| Formula | Symmetry | System | lab value | Method | Remark | Result |
|---|---|---|---|---|---|---|
| Nb4GeSiN2 | P-6m2, hexagonal | - | - | WC | doubtful: it includes the strain energy of another functional's geometry | ΔHf -0.83 eV per atom |
| Cd5STe2Se2 | P1, triclinic | - | - | Stillinger-Weber (force field) | - | Voigt–Reuss–Hill shear modulus 26.85 GPa; aggregate Young's modulus Y (VRH) 68.25 GPa; highest phonon frequency at q = 0 for the cell used in the calculation 339.8 cm^-1; mixing enthalpy with respect to I-4 Cd5STe4 and I-4 Cd5SSe4 8.539 meV/atom; Poisson's ratio from the Hill-averaged bulk and shear moduli 0.271; longitudinal sound speed in the polycrystalline material 3.878 km s⁻¹ |
| A15 GaV3 | - | +3% (001) biaxial strain | - | AM05 | - | lowest ω_opt(Γ) (< 0 if imaginary) 85.38 cm^-1 |
| NaRhSSe | R3m | - | - | N12 | without LO-TO splitting | highest Γ-point phonon frequency 296 cm^-1 |
| GaSc4PS2 | P2/m, monoclinic | - | - | PET-OMat-S (machine-learned potential) | - | atomic volume 18.9 Å³ per atom |
| Al3BAs3Sb | P3m1, trigonal | cell parameters taken from Al3BP3Sb | - | DFT-r2SCAN | - | density of states within about 0.2 eV of the Fermi energy 0.105 states/eV per atom |
| MoWNb2 | P4/mmm, tetragonal | - | - | r²SCAN+SOC | - | atomic volume 16.7 Å³ per atom |
| cubic double perovskite MnSr2TeO6 | - | - | - | DFT-PBEsol | not the ground state | bulk elastic modulus 140 GPa |
| Ta2AlSn3 | Fmm2 | - | - | DFT-r2SCAN | - | atomic volume 22.1 Å³ per atom |
| rhombohedral Bi2Te3 | R-3m | -1.5% uniaxial strain along [11-20] | unstrained Bi2Te3 (R-3m): smallest direct gap = 0.18 eV | HSE06+D3(BJ) | - | calculated smallest valence-to-conduction band gap at the same k-point 0.602 eV; strain energy 1.272 meV/atom; uniaxial stress (tension positive) -0.846 GPa |
| PtYGe3 | I4mm, tetragonal | - | - | PET-OMat-S (machine-learned potential) | without LO-TO splitting | highest Γ-point phonon frequency 247 cm^-1 |
| GaHg2NaTe4 | I-42m, tetragonal | - | - | DFT-HSE06 | - | calculated E_gap 0.83 eV |
| RbScSe2 | R-3m | - | - | DFT (LDA) | - | lowest ω_opt(Γ) (< 0 if imaginary) 82.11 cm^-1 |
| ScSn2TaO6 | Amm2 | - | - | DFT-PBEsol | - | ε(0) 40.1 |
| AuNi4Sc | F-43m, cubic | uniaxial [111] strain of +1.2% | - | DFT-r2SCAN | - | atomic volume 12.9 Å³ per atom |
| Cu3HfSeS3 | R3m, rhombohedral | - | - | r²SCAN+SOC | - | density of states within about 0.4 eV of the Fermi energy 0.710 states/eV per atom; mixing enthalpy with respect to P-43m HfCu3S4 and P-43m HfCu3Se4 -3.494 meV/atom |